Calculated properties

1. Si30B8O72 model of borosilicate glass with four B for every 15 Si, reaction Si-O + H2 → Si-H + H-O of one molecule with one Si-O bond, at one 1.63 Å bond picked as typical, with the attacked Si bonded to 4 O, and the leaving O to 2 Si at an angle of 124° to the bond: PBE0-D3(BJ) on r2SCAN+rVV10 geometries (remark: barely checked against measurements; the glass is a bond-switching model; probably about 0.2 eV too low, to judge by coupled cluster on molecules) reaction barrier measured from the free molecule and the empty glass 2.62 eV, activation energy relative to the molecule's lowest-energy state next to the bond 2.75 eV
2. hydroxylated m-ZrO2(-111) slab carrying 4.5 bridging OH groups per square nanometre, reaction O-H* + ZnEt2 → O-ZnEt* + C2H6 (first ligand exchange), 1.33 nm² cell: transition-state theory on rev-vdW-DF2//r2SCAN+rVV10 (remark: r2SCAN+rVV10 missed its lab check on barriers; a higher saddle may lie on the way; a lower path may exist) base-10 logarithm of the forward reaction rate constant (s⁻¹) from the adsorbed complex at 100 °C -0.8, base-10 logarithm of the forward reaction rate constant (s⁻¹) from the adsorbed complex at 200 °C 2.0, base-10 logarithm of the forward reaction rate constant (s⁻¹) from the adsorbed complex at 300 °C 3.8, base-10 logarithm of the forward reaction rate constant (s⁻¹) from the adsorbed complex at 400 °C 5.0
3. orthorhombic titanium disilicide (Fddd), Cl on Si's site near Si on Ti's site, with a the shortest axis and c the longest: DFT (r2SCAN) distance of the Cl defect from the nearest ideal Si lattice position 0.09 Å
4. undercoordinated In with one dangling bond, two bonds to P and one to O near the interface of HfO2-capped, In-terminated InP(001), 1.0 Å into the InP from interface 2, the lower cation-terminated (001) face of InP against HfO2, Fermi level at the VBM of InP, against H2 molecules: hybrid DFT (HSE06) (remark: one site in one model; not checked against measurements) formation energy relative to the H-passivated site (q = +1) -1.75 eV
5. the aqueous equilibrium [MoO(OH)3(H2O)] + H3PO4 ⇌ [MoO(H2PO4)(OH)2(H2O)2], ligand, in any protonation state: phosphate: ωB97M-V/SMD//B3LYP-D4 with no outer waters (remark: not checked against measurements, and ωB97M-V/SMD's mean absolute error on binding constants is 9.3 log units) logarithm of the equilibrium constant (log_10 K) at 25 °C 5.1, ΔrG° at 25 °C -29.2 kJ mol⁻¹
6. sinoite (disilicon dinitride oxide), C-for-N substitution paired with an O-on-N antisite defect, charge +1, spin 1/2, about C1 symmetry, nucleus: C with 3 Si at 1.79 to 1.82 Å, part of the defect and with the most spin: hybrid DFT (HSE06) smallest-magnitude principal value of the ¹³C hyperfine tensor -5.68 MHz, principal ¹³C hyperfine coupling constant of intermediate magnitude -5.82 MHz, principal ¹³C hyperfine coupling constant of largest magnitude 197 MHz, core-polarization contribution to the ¹³C isotropic hyperfine coupling constant -76.4 MHz
7. aluminium nitride, Ge-for-Al substitution paired with an Al vacancy defect, charge -1, spin 1/2, about Cs symmetry, nucleus: Al with 4 N at 1.87 to 1.91 Å, 1.87 Å from the atom with the most spin: DD-PBE0 on HSE06 geometries ²⁷Al CQ 5.17 MHz, N↑ − N↓ in the atom's Voronoi cell 0.000 electrons
8. the transition state of the gas-phase ligand exchange Rh(C2H4)2(acac) + Si2H6 → RhH(C2H4)2 + CH3C(O)CHC(CH3)OSiH2SiH3, singlet path; acac: acetylacetonate: ωB97X-D3(BJ) r(Si–O) for the bond being formed 2.04 Å, Mayer bond order between the bond-forming Si and O atoms 0.46
9. Ba-substituted polar orthorhombic HfO2 with Ba on 6.25% of cation sites and 3.12% of the O sites vacant to compensate it, clamped to the polar phase's (111) plane at +2% biaxial strain, in its own lowest orientation, one quasi-random Hf30Ba2O62 cell: r2SCAN+rVV10 average Bader charge of Ba 1.54 e, average Bader charge of Hf 2.72 e, average Bader charge of O -1.37 e
10. reaction Ir(cod)(Cp)* → Ir(cod)* + (Cp)* on Ir(211), cod: 1,5-cyclooctadiene: harmonic transition-state theory on optB88-vdW//rev-vdW-DF2 (remark: the same calculation in rev-vdW-DF2 missed its lab check on barriers; an adsorbate's ring lies on the surface, and has nearly left its metal; the path may rise further; only an estimate, as no saddle converged) 200 °C forward rate constant, log10(k/s⁻¹) -1.6, 300 °C forward rate constant, log10(k/s⁻¹) 0.9, 400 °C forward rate constant, log10(k/s⁻¹) 2.6
11. OH-covered monoclinic HfO2(-111) (2.3 terminal OH nm⁻², 2.3 bridging OH nm⁻²), band of the O-H stretch of hydrogen-bonded OH bonded to two Hf (one mode per cell) at the reacting site before the step O-H* + RuCp2 → O-Ru(C5H5)* + CpH, 1.3 nm² cell: r2SCAN+rVV10 (remark: such values missed their lab check in r2SCAN+rVV10; rough for a hydrogen-bonded group) Morse-corrected vibrational frequency 2834 cm⁻¹
12. subsurface interstitial C under the Si-terminated ZrSi2(021) surface, axes c < a < b, 1.6 C atoms/nm², most stable site 2.58 to 5.16 Å deep: r2SCAN+rVV10 on rescaled rev-vdW-DF2 geometries (remark: the same calculation in rev-vdW-DF2 missed its lab check on pure metals) ΔE_abs of C vs. gas-phase CH4 − 2 H2 (negative = exothermic) 3.79 eV, energy with respect to surface-adsorbed C 2.21 eV
13. gaseous MoBr5, name: molybdenum pentabromide: G0W0@ωB97X-D3(BJ)//ωB97X-D3(BJ) (remark: not checked against measurements) ionisation energy of occupied level 1, counted from the highest, degenerate levels grouped 9.1 eV, ionisation energy of occupied level 2, counted from the highest, degenerate levels grouped 9.4 eV, ionisation energy of occupied level 3, counted from the highest, degenerate levels grouped 9.6 eV, ionisation energy of occupied level 4, counted from the highest, degenerate levels grouped 10.2 eV, ionisation energy of occupied level 5, counted from the highest, degenerate levels grouped 10.4 eV, ionisation energy of occupied level 6, counted from the highest, degenerate levels grouped 10.8 eV
14. α-cristobalite SiO2(101) with a single-silanol density of 4.9 nm⁻², band of the skeletal bend at CH bonded to two C and Hf (the 2nd highest in wavenumber of 3 such; one mode per cell) at the reacting site after the step O-H* + Hf(MeCp)2Me(OMe) → O-Hf(MeCp)Me(OMe)* + MeCpH, 1.6 nm² cell: DFT (PBEsol) (remark: not checked against measurements; the product may have lower forms) infrared band strength per cell for out-of-plane polarisation 0.3 km/mol
15. cubic MgZn7Se8 (F-43m), Pd-for-Mg substitution, an ordered alloy: hybrid DFT (HSE06) (remark: less sure for a partly filled d or f shell; the host's gap may be too narrow) ε(+1/0) − Ev 0.46 eV, Ec − ε(+1/0) 2.03 eV, ε(0/-1) − Ev 1.39 eV, Ec − ε(0/-1) 1.10 eV
16. CH3 adsorbed on the Ru/Si-terminated (110) facet of RuSi with CsCl-type structure at an Cl precoverage of 7.2 per nm², 0.97 nm² cell: r2SCAN+rVV10//rev-vdW-DF2 (remark: the same calculation in rev-vdW-DF2 missed its lab check on clean surfaces; the surface itself rearranges; the layer rearranges into a higher form than its reference, and a lower one may exist) energy of adsorption (negative = exothermic) -1.66 eV, change in adsorption energy relative to the clean surface (positive = weaker binding) 0.02 eV
17. amorphous Ga-Zn-O with Ga:Zn = 1:2, O atom (bonded to 2 Ga and 2 Zn; 2.68 Å from the defect) at interstitial H (charge +1; as a hydroxyl; nearest metals Zn at 2.4 Å, Ga at 2.4 Å, Zn at 2.5 Å, Zn at 2.7 Å and Ga at 2.9 Å): HSE06 on r2SCAN geometries (remark: such values missed their lab check; a learned potential made the glass) ¹⁷O quadrupolar coupling constant C_Q 2.74 MHz
18. amorphous multicomponent oxide with In, Ga and Zn cations in a mole ratio of 1:3:2, O atom (bonded to 1 In, 1 Ga and 1 Zn; 2.67 Å from the defect) at an O vacancy holding one H (charge -1; as H on metal; the missing O was bonded to 2 Ga and 1 Zn; nearest metals Ga at 1.5 Å, Ga at 1.7 Å, Zn at 2.3 Å, Ga at 3.2 Å and Ga at 3.3 Å): HSE06 on r2SCAN geometries (remark: such values missed their lab check; a learned potential made the glass; metals trap two of the electrons, and in HSE06 such forms are almost never as stable as charge +1) ¹⁷O quadrupolar coupling constant C_Q 6.23 MHz
19. one adsorbed silver atom at a step with a triangular microfacet (B type) on the (0001) surface of titanium: transition-state theory on r2SCAN+rVV10 with PBEsol's prefactor (remark: this method missed its lab check on barriers) jump rate per path over the step edge to the lower terrace at 25 °C 17 s⁻¹, jump rate per path over the step edge to the lower terrace at 100 °C 2300 s⁻¹, jump rate per path over the step edge to the lower terrace at 250 °C 640000 s⁻¹, jump rate per path over the step edge to the lower terrace at 400 °C 1.4e+07 s⁻¹
20. water-induced Mo–O bond scission in aqueous MoO2(OH)-OMoO2OH (a molecular model of MoO3), no further explicit waters, etchant at 1 mol/L, hydrolysis: PBE0-D3(BJ)/SMD//B3LYP-D4 (remark: this method missed its lab check; includes the metal's uptake of water; the metal may hold too few waters; forms with a further bridge, which can be much lower, were left out) G(reactant complex) − G(separated reactants) at 25 °C 0.2 kJ mol⁻¹, Gibbs free energy of activation for Mo–O bond cleavage at 25 °C relative to the separated reactants 35.1 kJ mol⁻¹, product-complex free energy at 25 °C, referenced to the free reactants 22.6 kJ mol⁻¹
21. hexagonal cadmium(II) sulfide (P6_3mc), O replacing S at the I2 fault, (0001) plane,, charge 0: HSE06 on r2SCAN geometries (remark: not checked against measurements) segregation energy at the site closest to the fault plane (negative = bound) 0.032 eV, ΔE_seg (most favorable site near the fault, negative = segregation favored) 0.001 eV
22. Ga-site vacancy close to the interface of SiO2 on the polar GaN faces, 6.0 Å into the GaN from interface 1, the Ga face, (0001), of GaN against SiO2, at a site bonded to 4 N: hybrid DFT (HSE06) (remark: one site in one model; this method missed its lab check) Franck–Condon (vertical) charge transition level, 0 → -1, above the GaN valence band edge 2.00 eV, lattice relaxation energy following the vertical 0 → -1 transition 0.60 eV, Franck–Condon (vertical) charge transition level, -1 → 0, above the GaN valence band edge 0.88 eV, lattice relaxation energy following the vertical -1 → 0 transition 0.52 eV, ΔQ (0/-1) 2.2 amu^½ Å
23. bare cubic TaN(100), distorted, surface N atom (bonded to 5 Ta, and to Si of the adsorbate; 0.6 Å below the adsorbate-free surface's top heavy atom) beside intact adsorbed SiH2(NEt2)2, coverage 0.65 per nm²: r2SCAN on r2SCAN+rVV10 geometries (remark: the thin slab distorts; the surface is metastable, as it has a lower form) Bader effective charge of nitrogen in the ground state -2.01 e, Bader charge on core-ionised N, counting the hole's positive charge -1.60 e
24. O3 on the hydrogen-terminated diamond (111) surface (one H per top-layer C atom), coverage 1.14 per nm², intact: r2SCAN+rVV10 (remark: the gap nearly closes, so it's sensitive to the cell and method) min. nonbonded d(O···H), O in adsorbate, H in surface 2.33 Å, largest adsorption-induced change in O-O bond length 0.038 Å
25. Pca2₁ ZrO2 with Si on 6.25% and Ce on 6.25% of the cation sites, stress-free, one quasi-random Zr28Si2Ce2O64 cell, uniform polarization reversal through the tetragonal structure: HSE06 on r2SCAN+rVV10 geometries (remark: not checked against measurements; the reversed state isn't stable) energy barrier to the tetragonal phase 2.8 meV per formula unit
26. the reaction AlH2* → AlH* + H* on Al/Cu-terminated η2-CuAl(001) (axes b < c < a): optB88-vdW//rev-vdW-DF2 (remark: this method puts whole depositions too far uphill) reaction energy for separately adsorbed reactants and products -0.02 eV
27. amorphous In-Ga-O with In:Ga = 1:2, O atom (bonded to 2 In and 1 Ga; 2.57 Å from the defect) at an O vacancy holding one H (charge +1; as H on metal; the missing O was bonded to 1 In and 3 Ga; nearest metals Ga at 1.9 Å, Ga at 1.9 Å, Ga at 2.2 Å, In at 2.3 Å and Ga at 3.4 Å): DFT (r2SCAN) (remark: not checked against measurements; a learned potential made the glass; without the cell's charged background, about 0.2 eV higher per unit of positive charge; with the core hole its sign may differ) O 1s binding energy shift in the initial-state approximation, relative to the O mean in the pristine film 0.01 eV, initial-state O 1s core-level shift (CLS) from the same atom's binding energy in the pristine structure 0.42 eV
28. HN(CH3)2* → N(CH3)2* + H* on Al/Cu-terminated θ-CuAl2(101): RPBE//rev-vdW-DF2 (remark: not checked against measurements) reaction energy for separately adsorbed reactants and products -0.06 eV
29. 4H-carborundum, Sc-for-Si substitution paired with a C vacancy defect, on the hexagonal site of C and the quasi-cubic site of Si, net spin 1 μB at charge 0 and 0 μB at charge -1: DFT (r2SCAN) (remark: the spin is unsure; such values missed their lab check) Franck–Condon energy EFC in final charge state 0, from the ground-state geometry of initial charge state -1 0.41 eV, S (q = 0, from the q = -1 geometry) 7.9, effective vibrational energy ħΩ of the charge 0 state along the 0/-1 configuration coordinate 44 meV, Franck–Condon energy EFC in final charge state -1, from the ground-state geometry of initial charge state 0 0.38 eV, S (q = -1, from the q = 0 geometry) 7.3, effective vibrational energy ħΩ of the charge -1 state along the 0/-1 configuration coordinate 45 meV
30. elementary step acacH* → acac* + H* on the (100) surface of rhodium, Hacac: acetylacetone (enol), acac: acetylacetonate: harmonic transition-state theory on r2SCAN+rVV10//rev-vdW-DF2 (remark: the same calculation in rev-vdW-DF2 missed its lab check on barriers) 200 °C forward rate constant, log10(k/s⁻¹) 4.9, 300 °C forward rate constant, log10(k/s⁻¹) 6.5, 400 °C forward rate constant, log10(k/s⁻¹) 7.6, log10(k_rev/s⁻¹) at 300 °C, per site at unit coverages 4.4, log10 of the reactive sticking probability at 300 °C 0.0
31. rutile titanium(IV) oxide (P4_2/mnm), Co-for-Ti substitution: hybrid DFT (HSE06) (remark: not converged with the cell's size; less sure for a partly filled d or f shell; the host's gap is unsure; this method missed its lab check) ε(-2/-3) − Ev 2.95 eV, Ec − ε(-2/-3) 0.47 eV
32. I41/amd TiO2 (anatase) as a freestanding (101) slab 6 cation layers thick, 2×1 cell, bare, doped with 1 Sr for Ti and 1 O vacancy per 39 Å² cell, dopants in the middle layers: r2SCAN+rVV10 (remark: not checked against measurements) average bond-vector distortion on doping, cation layer 1 from the surface, two-face average 0.03 Å, average bond-vector distortion on doping, cation layer 2 from the surface, two-face average 0.09 Å, average bond-vector distortion on doping, cation layer 3 from the surface, two-face average 0.54 Å